First-principles data

| Crystal | Space group | System | Method | Remark | Result |
|---|---|---|---|---|---|
| O-covered Mo(110) (0.50 ML, threefold sites, 2×1) | - | C atom (bonded to 3 H and C) of intact adsorbed acetic acid, at a coverage of 0.89/nm² | PBEsol ΔSCF on r2SCAN+rVV10 geometries | not checked against measurements | C 1s core-level shift (CLS) referenced to C with 3 H and one C as neighbors in the free AcOH molecule, with the surface's pre-adsorption work function added -0.64 eV |
| W(110) (bare) against a-Si₃N₄ terminated by NH₂ at 4.3 per nm² and NH at 4.3 per nm² | - | initial uptake of bis(cyclopentadienyl)dimethylhafnium after the inhibitor bis(dimethylamino)dimethylsilane (100 Pa; a layer with a one-molecule gap in each cell wherever it stays), partial pressure of the precursor: 10 Pa | transition-state theory on optB88-vdW//r2SCAN+rVV10 (no better than guessing on published processes) | r2SCAN+rVV10 missed its lab check on sticking probabilities; first steps on ideal surfaces, not a film's selectivity; one patch of a glass that a learned potential made; the limits are for a further step that takes 1 s or no time; the slab has a lower form; this approach missed its lab check on selectivity; uptake on W(110) is rough | lower limit of log10 of the uptake-rate ratio W(110)/Si₃N₄ at 150 °C -1.1; lower limit of log10 of the uptake-rate ratio W(110)/Si₃N₄ at 250 °C -3.4; lower limit of log10 of the uptake-rate ratio W(110)/Si₃N₄ at 350 °C -5.0; upper bound on log10 of the uptake-rate ratio, W(110) to Si₃N₄, at 150 °C 7.0; upper bound on log10 of the uptake-rate ratio, W(110) to Si₃N₄, at 250 °C 7.0; upper bound on log10 of the uptake-rate ratio, W(110) to Si₃N₄, at 350 °C 6.9 |
| gas-phase dissociative ionization e⁻ + SnEt4 → SnEt3⁺ + C2H5 + 2 e⁻ | - | - | r2SCAN-D4//ωB97X-D3(BJ) | not checked against measurements | thermochemical onset at 0 K 8.61 eV |
| single oxygen vacancy with an added NH unit near the amorphous SiO₂/amorphous InGaZnO₄ heterointerface | - | a-InGaZnO₄ side of interface 1, d = 6.4 Å | HSE06 | one site in one model; a nearby site is lower; a lower state of another sort isn't counted; a lower structure may be missing; not checked against measurements | binding energy with respect to the gas-phase NH radical (positive when bound) for E_F at the conduction band edge of amorphous InGaZnO₄ 4.62 eV |
| low-density amorphous InGaZnO₄ (5.24 g/cm³) | - | Ga atom (with a share of the trapped electrons; neighbours O at 1.84, 1.87 and 1.99 Å; nearest metal Ga at 2.57 Å; 1.45 Å from the defect) at an O vacancy (charge 0; the missing O was bonded to 2 Ga and 1 Zn; nearest metals Ga at 1.4 Å, Ga at 1.6 Å, Zn at 2.2 Å, Ga at 3.3 Å and In at 3.3 Å) | r²SCAN | a learned potential made the glass | number of s electrons gained within the atom's sphere on introducing the defect 0.07 |
| oxidation of the Ga–Sb bond in the GaSb cluster model GaCl₂(H₂O)-SbH₂ by H₂O₂ in aqueous solution | - | reactants plus 3 explicit H2O, etchant conc. 1 M, multistep oxidative route | LC-ωPBE-D3(BJ)/SMD//B3LYP-D4 | this method missed its lab check; the change with temperature is unreliable; B3LYP-D4 and ωB97M-V disagree, so the saddle may be misplaced; the metal has fewer neighbors than in many solids, so may react far more easily than its film; the metal may hold too few waters; ωB97M-V's barriers on metals are below measured ones | log10 of the Eyring rate constant per bond (s⁻¹) at 80 °C and 1 M etchant -7.2 |
| one Fe atom on a free-standing trigonal-prismatic (1H) WS₂ monolayer with two adjacent S top-bottom pairs missing | - | - | r2SCAN+rVV10 | not checked against measurements; assumes that the spin changes freely | penetration barrier through the sheet from the landing site 2.33 eV |
| amorphous In-Ga-Zn oxide (In:Ga:Zn = 1:3:2) | - | O atom (neighbours Ga at 1.82 Å (which has 4 O), Zn at 1.97 Å (4 O), In at 2.09 Å (5 O)), defect-free, quenched sample 2, 1 eV broadening, energy scale calibrated to ZnO's measured peak | r2SCAN with half a core hole | not checked against measurements; a learned potential made the glass | peak absorption cross section at the oxygen K edge (1st peak out of 3) 1.13 Mb; σ_abs at O K-edge peak 2 of 3 1.04 Mb; absolute height of the 3rd of 3 oxygen K-edge absorption peaks 0.55 Mb |
| epitaxial Mo film lattice-matched in plane to the bare TaC(100) substrate | - | - | PBEsol | the same calculation in r2SCAN+rVV10 missed its lab check on wetting | differential formation energy per atom of monolayer 1, unstrained bulk metal reference (wetting if negative) 1.36 eV; formation energy per atom of monolayer 2 relative to the unstrained bulk metal -0.44 eV; formation energy per atom of monolayer 3 relative to the unstrained bulk metal 0.24 eV; γ(1 ML/substrate) − γ(bare substrate), with μ_metal = E_bulk 2.19 J/m²; average energy per atom to desorb the whole first monolayer as free atoms 5.76 eV |
| electron-attachment-induced NH₂ loss from gas-phase ZrCl(NH₂) giving ZrCl⁻ | - | - | r2SCAN-D4//ωB97X-D3(BJ) | not checked against measurements; a ground state's spin is unsure | thermochemical onset at 0 K 3.37 eV |
| an interstitial N2 molecule in amorphous In-Ga-Zn oxide (In:Ga:Zn = 5:1:3) | - | mean over sites beside voids, Fermi level at the conduction band minimum, against N2 gas | HSE06 | a learned potential made the glass; not checked against measurements; without dispersion | formation energy at charge 0 1.56 eV |
| Si nitride Si-N bond cleavage by HF₂⁻ (Si(OH)F₂-NHSiH₃ cluster, aqueous phase) | - | microsolvated by 3 extra waters, 1 mol/L etchant, associative route | PBE0-D3(BJ)/SMD//B3LYP-D4 | this method missed its lab check; ωB97M-V's Si-N barriers are far below those from measured etch rates | maximum Gibbs energy rise from the reactants or any minimum to a later transition state at 25 °C 26.4 kJ/mol; log10 of the Eyring rate constant per bond (s⁻¹) at 25 °C and 1 M etchant 8.2 |
| elementary step CCHCCHC* + * → CCHC* + CHC* on Ru(0001) | - | - | rev-vdW-DF2 | this method missed its lab check | barrier height from the adsorbed reactant to the transition state 1.18 eV |
| the reaction Al(CH3)3Cl* → Al(CH3)3* + Cl* on Al/Ir-terminated IrAl(110) | - | - | harmonic transition-state theory on rev-vdW-DF2 | this method missed its lab check on barriers; further bonds break past the saddle | log10 k_fwd (s⁻¹) at 200 °C 11.2; log10 k_fwd (s⁻¹) at 300 °C 11.5; log10 k_fwd (s⁻¹) at 400 °C 11.7 |
| In-site W with added H close to the a-HfO₂/a-In₃GaZn₂O₈ interface | - | a-In₃GaZn₂O₈ side of interface 1, d = 1.3 Å | r²SCAN | one site in one model; includes a wider rearrangement of the stack; its depth differs with its charge; not checked against measurements | H dissociation energy to interstitial H 6.3 Å into a-In₃GaZn₂O₈, E_F at the VBM of a-In₃GaZn₂O₈ 0.04 eV; H binding energy relative to interstitial H 6.3 Å into a-In₃GaZn₂O₈, positive if bound, E_F at midgap of a-In₃GaZn₂O₈ 0.04 eV; E_b(H) referenced to H interstitial 6.3 Å inside a-In₃GaZn₂O₈, bound > 0, E_F = E_C of a-In₃GaZn₂O₈ 0.04 eV |
| (Al, F) co-doped rutile TiO₂ with 1 Al replacing Ti and 1 F replacing O in 8 formula units | - | film orientation: (001), biaxial strain: -2%, space group: Cm, configuration: lowest in energy found, axes: ideal rutile with a ≤ b, conditions: single domain, 0 K, fixed strain | r2SCAN+rVV10 with PBEsol's Born charges and ε∞ | this method missed its lab check; r2SCAN+rVV10 missed a lab check of how strain shifts anatase's soft mode; undoped rutile TiO2 comes out much too soft | electric-field-induced polarisation at 1 MV/cm along the softer of the two film-normal directions 8.61 μC cm⁻²; electrostatic energy density stored at 1 MV/cm in the dielectrically softer direction along the film normal 4.25 J/cm³ |
| PF₃/Rh(211) | - | - | RPBE//rev-vdW-DF2 | the same calculation in rev-vdW-DF2 missed its lab check on binding energies | harmonic free energy of adsorption at 10 Pa and 200 °C -0.10 eV; harmonic free energy of adsorption at 10 Pa and 300 °C 0.14 eV; harmonic free energy of adsorption at 10 Pa and 400 °C 0.39 eV |
| β-Ga₂O₃ | C2/m | Pdᵢ defect | DD-RSH-CAM | a further charge may be stable; a lower state may be missing; this method missed its lab check | most positive stable charge state 4 e; minimum stable charge q_min 0.00 e |
| gas-phase reaction Al(N(CH3)2)2(Me-amd) → Al(CH3NCH2)(N(CH3)2)(Me-amd) + H | - | Me-amd: N,N'-dimethylacetamidinate | a collision-limit estimate on PBE0-D3(BJ) with Lindemann falloff | not checked against measurements | log10 of an upper bound on the rate constant in s⁻¹ at 300 °C, in 100 Pa of N₂ -14.9 |
| bixbyite In2O3 | Ia-3 | Co on In's site, S6-symmetric In site, neutral, 1e20 defects/cm³, 300 K, relaxation-time approximation | r2SCAN + T-matrix and Boltzmann transport | this method missed its lab check | ν at 50% cumulative κ_L 1.5 THz; phonon mean free path ℓ at which the normalised accumulated κ is 50% 120 nm |
| the gas-phase reaction AlMe2(OiPr) + NH3 → AlMe(NH2)(OiPr) + CH4 | - | - | ωB97M(2)//PBE0-D3(BJ) | not checked against measurements | heat of reaction at 298 K (ΔH, negative if exothermic) -92.7 kJ/mol |
| RhZn | Pm-3m | r2SCAN structure | PBEsol + Boltzmann transport with a constant mean free path | the same calculation in r2SCAN missed its lab check | n_H(295 K) from the magnitude of the mean Hall coefficient 3.76 ×10²² cm⁻³; μ_Hall/ℓ (T = 295 K, MFP ℓ in nm) 2.28 cm²/Vs |
| amorphous Si2N2O with 1.7 NH2, 3.4 OH and 3.4 NH per nm² | - | etch step (*NH)(*O)SiF2 + H2O(g) → (*NH)SiF2(OH) + *OH (H2O breaking the Si-O back bond; once the site has reacted with 1 HF), at the Si that starts bonded to F at 1.58, F at 1.60, O at 1.62 and N at 1.68 Å, whose 1.62 Å bond breaks, 1.18 nm² cell | HSE06-D3(BJ)//r2SCAN+rVV10 | one patch of a glass that a learned potential made; one site of one small amorphous model; the surface is metastable, as it has a lower form | theoretical band gap of the thin slab before the reaction step, including surface states 5.14 eV; E_HOMO − E_vac of the slab before reaction -6.16 eV; E_LUMO (slab, before reaction, vs. vacuum) -1.03 eV; theoretical HOMO–LUMO gap of the thin slab at the transition state, including surface states 5.17 eV |
| dissociative electron attachment to gas-phase CFBr₂I yielding Br⁻ and CFBrI | - | - | CCSD(T)//ωB97X-D3(BJ) | not checked against measurements | thermochemical onset at 0 K -0.80 eV |